Calculated properties

When the gas-phase reaction GeH3(nPr) → GeH4 + propene is calculated with transition-state theory on PBE0-D3(BJ)//ωB97M-V (remark: not checked against measurements), the decadic logarithm of k∞ in s⁻¹ at a temperature of 200 °C is -22.4, the decadic logarithm of k∞ in s⁻¹ at a temperature of 300 °C is -16.2 and the decadic logarithm of k∞ in s⁻¹ at a temperature of 400 °C is -11.8.
When the gas-phase reaction AlH2(NiPr2) → AlH3 + iPrN=CMe2 is calculated with transition-state theory on CCSD(T)//PBE0-D3(BJ) (remark: not checked against measurements; the saddle lies below the separated products), the decadic logarithm of k∞ in s⁻¹ at a temperature of 200 °C is -1.7, the decadic logarithm of k∞ in s⁻¹ at a temperature of 300 °C is 0.9 and the decadic logarithm of k∞ in s⁻¹ at a temperature of 400 °C is 2.8.
We ran transition-state theory on CCSD(T)//PBE0-D3(BJ) on the gas-phase reaction SnCl3(NHEt) → SnHCl3 + HN=CHMe (remark: not checked against measurements) and found that its decadic logarithm of k∞ in s⁻¹ at a temperature of 200 °C is -12.8, its decadic logarithm of k∞ in s⁻¹ at a temperature of 300 °C is -8.2 and its decadic logarithm of k∞ in s⁻¹ at a temperature of 400 °C is -5.0.
When the gas-phase reaction ZnCl(NHEt) → ZnHCl + HN=CHMe is calculated with transition-state theory on PBE0-D3(BJ) (remark: not checked against measurements), the decadic logarithm of k∞ in s⁻¹ at a temperature of 200 °C is -6.1, the decadic logarithm of k∞ in s⁻¹ at a temperature of 300 °C is -2.8 and the decadic logarithm of k∞ in s⁻¹ at a temperature of 400 °C is -0.4.
When the gas-phase reaction HfCpEt3 → HfCpHEt2 + C2H4 is calculated with transition-state theory on ωB97M(2)//ωB97M-V (remark: not checked against measurements; the saddle lies below the separated products), the decadic logarithm of k∞ in s⁻¹ at a temperature of 200 °C is -0.6, the decadic logarithm of k∞ in s⁻¹ at a temperature of 300 °C is 1.6 and the decadic logarithm of k∞ in s⁻¹ at a temperature of 400 °C is 3.2.
When the gas-phase reaction TaF4(OEt) → TaF4(OH) + C2H4 is calculated with transition-state theory on ωB97M(2)//PBE0-D3(BJ) (remark: not checked against measurements), the decadic logarithm of k∞ in s⁻¹ at a temperature of 200 °C is -10.6, the decadic logarithm of k∞ in s⁻¹ at a temperature of 300 °C is -6.4 and the decadic logarithm of k∞ in s⁻¹ at a temperature of 400 °C is -3.4.
When the gas-phase reaction V(NiPr2)4 → V(NHiPr)(NiPr2)3 + propene is calculated with transition-state theory on ωB97M(2)//PBE0-D3(BJ) (remark: not checked against measurements), the decadic logarithm of k∞ in s⁻¹ at a temperature of 200 °C is -20.0, the decadic logarithm of k∞ in s⁻¹ at a temperature of 300 °C is -14.2 and the decadic logarithm of k∞ in s⁻¹ at a temperature of 400 °C is -10.1.
We ran transition-state theory on PBE0-D3(BJ) on the gas-phase reaction PH2(OtBu) → PH2(OH) + Me2C=CH2 (remark: not checked against measurements) and found that its decadic logarithm of k∞ in s⁻¹ at a temperature of 200 °C is -8.9, its decadic logarithm of k∞ in s⁻¹ at a temperature of 300 °C is -4.8 and its decadic logarithm of k∞ in s⁻¹ at a temperature of 400 °C is -1.9.
When the gas-phase reaction SbH2(iPr) → SbH + C3H8 is calculated with transition-state theory on PBE0-D3(BJ) (remark: not checked against measurements; the products need a change of spin), the decadic logarithm of k∞ in s⁻¹ at a temperature of 200 °C is -5.3, the decadic logarithm of k∞ in s⁻¹ at a temperature of 300 °C is -2.0 and the decadic logarithm of k∞ in s⁻¹ at a temperature of 400 °C is 0.3.
When the gas-phase reaction Y(iPr)3 → YH(iPr)2 + propene is calculated with transition-state theory on r²SCAN-D4//PBE0-D3(BJ) (remark: not checked against measurements; the saddle lies below the separated products), the decadic logarithm of k∞ in s⁻¹ at a temperature of 200 °C is 6.6, the decadic logarithm of k∞ in s⁻¹ at a temperature of 300 °C is 7.7 and the decadic logarithm of k∞ in s⁻¹ at a temperature of 400 °C is 8.5.
We ran transition-state theory on ωB97M-V//PBE0-D3(BJ) on the gas-phase reaction AlCl2(OtBu) → AlCl2(OH) + Me2C=CH2 (remark: not checked against measurements) and found that its decadic logarithm of k∞ in s⁻¹ at a temperature of 200 °C is -12.1, its decadic logarithm of k∞ in s⁻¹ at a temperature of 300 °C is -7.5 and its decadic logarithm of k∞ in s⁻¹ at a temperature of 400 °C is -4.3.
We ran transition-state theory on PBE0-D3(BJ)//ωB97M-V on the gas-phase reaction S(OEt)2 → S(OH)(OEt) + C2H4 (remark: not checked against measurements) and found that its decadic logarithm of k∞ in s⁻¹ at a temperature of 200 °C is -11.6, its decadic logarithm of k∞ in s⁻¹ at a temperature of 300 °C is -7.1 and its decadic logarithm of k∞ in s⁻¹ at a temperature of 400 °C is -4.0.
When the gas-phase reaction Si(nBu)(NMe2)3 → SiH(NMe2)3 + C4H8 (C4H8: 1-butene) is calculated with transition-state theory on CCSD(T)//PBE0-D3(BJ) (remark: not checked against measurements), the decadic logarithm of k∞ in s⁻¹ at a temperature of 200 °C is -25.5, the decadic logarithm of k∞ in s⁻¹ at a temperature of 300 °C is -18.8 and the decadic logarithm of k∞ in s⁻¹ at a temperature of 400 °C is -14.1.
When the gas-phase reaction CoHF → Co + HF is calculated with transition-state theory on CCSD(T)//PBE0-D3(BJ) (remark: not checked against measurements; a large T1 diagnostic; the program warned about an electronic state), the decadic logarithm of k∞ in s⁻¹ at a temperature of 200 °C is -12.6, the decadic logarithm of k∞ in s⁻¹ at a temperature of 300 °C is -8.0 and the decadic logarithm of k∞ in s⁻¹ at a temperature of 400 °C is -4.8.
When the gas-phase reaction Sb(OtBu)3 → Sb(OH)(OtBu)2 + Me2C=CH2 is calculated with transition-state theory on CCSD(T)//PBE0-D3(BJ) (remark: not checked against measurements), the decadic logarithm of k∞ in s⁻¹ at a temperature of 200 °C is -11.9, the decadic logarithm of k∞ in s⁻¹ at a temperature of 300 °C is -7.4 and the decadic logarithm of k∞ in s⁻¹ at a temperature of 400 °C is -4.2.
We ran transition-state theory on r²SCAN-D4//PBE0-D3(BJ) on the gas-phase reaction InMe2(vinyl) → InHMe2 + C2H2 (remark: not checked against measurements) and found that its decadic logarithm of k∞ in s⁻¹ at a temperature of 200 °C is -9.6, its decadic logarithm of k∞ in s⁻¹ at a temperature of 300 °C is -5.6 and its decadic logarithm of k∞ in s⁻¹ at a temperature of 400 °C is -2.7.
We ran transition-state theory on PBE0-D3(BJ) on the gas-phase reaction TiCl3(OMe) → TiHCl3 + HCHO (remark: not checked against measurements; the saddle lies below the separated products) and found that its decadic logarithm of k∞ in s⁻¹ at a temperature of 200 °C is -16.7, its decadic logarithm of k∞ in s⁻¹ at a temperature of 300 °C is -11.3 and its decadic logarithm of k∞ in s⁻¹ at a temperature of 400 °C is -7.6.
We ran transition-state theory on CCSD(T)//PBE0-D3(BJ) on the gas-phase reaction InEt → InH + C2H4 (remark: not checked against measurements) and found that its decadic logarithm of k∞ in s⁻¹ at a temperature of 200 °C is 1.0, its decadic logarithm of k∞ in s⁻¹ at a temperature of 300 °C is 3.1 and its decadic logarithm of k∞ in s⁻¹ at a temperature of 400 °C is 4.6.
We ran transition-state theory on PBE0-D3(BJ) on the gas-phase reaction As(NMe2)3 → AsH(NMe2)2 + MeN=CH2 (remark: not checked against measurements) and found that its decadic logarithm of k∞ in s⁻¹ at a temperature of 200 °C is -21.2, its decadic logarithm of k∞ in s⁻¹ at a temperature of 300 °C is -15.1 and its decadic logarithm of k∞ in s⁻¹ at a temperature of 400 °C is -10.8.
We ran transition-state theory on ωB97M-V//PBE0-D3(BJ) on the gas-phase reaction SiH3(NHEt) → SiH2 + EtNH2 (remark: not checked against measurements) and found that its decadic logarithm of k∞ in s⁻¹ at a temperature of 200 °C is -19.0, its decadic logarithm of k∞ in s⁻¹ at a temperature of 300 °C is -13.3 and its decadic logarithm of k∞ in s⁻¹ at a temperature of 400 °C is -9.4.
We ran transition-state theory on r²SCAN-D4//PBE0-D3(BJ) on the gas-phase reaction ZrCl3(NHMe) → ZrHCl3 + HN=CH2 (remark: not checked against measurements; the saddle lies below the separated products) and found that its decadic logarithm of k∞ in s⁻¹ at a temperature of 200 °C is -9.6, its decadic logarithm of k∞ in s⁻¹ at a temperature of 300 °C is -4.8 and its decadic logarithm of k∞ in s⁻¹ at a temperature of 400 °C is -1.7.
When the gas-phase reaction InH2(NEt2) → InH3 + EtN=CHMe is calculated with transition-state theory on ωB97M(2)//PBE0-D3(BJ) (remark: not checked against measurements), the decadic logarithm of k∞ in s⁻¹ at a temperature of 200 °C is -1.3, the decadic logarithm of k∞ in s⁻¹ at a temperature of 300 °C is 1.3 and the decadic logarithm of k∞ in s⁻¹ at a temperature of 400 °C is 3.0.
We ran transition-state theory on ωB97M-V//PBE0-D3(BJ) on the gas-phase reaction SeHPh → Se + C6H6 (remark: not checked against measurements; the program warned about an electronic state; the products need a change of spin) and found that its decadic logarithm of k∞ in s⁻¹ at a temperature of 200 °C is -8.5, its decadic logarithm of k∞ in s⁻¹ at a temperature of 300 °C is -4.8 and its decadic logarithm of k∞ in s⁻¹ at a temperature of 400 °C is -2.2.
When the gas-phase reaction Ga(NHtBu)3 → Ga(NH2)(NHtBu)2 + Me2C=CH2 is calculated with transition-state theory on r²SCAN-D4//PBE0-D3(BJ) (remark: not checked against measurements), the decadic logarithm of k∞ in s⁻¹ at a temperature of 200 °C is -15.7, the decadic logarithm of k∞ in s⁻¹ at a temperature of 300 °C is -10.7 and the decadic logarithm of k∞ in s⁻¹ at a temperature of 400 °C is -7.1.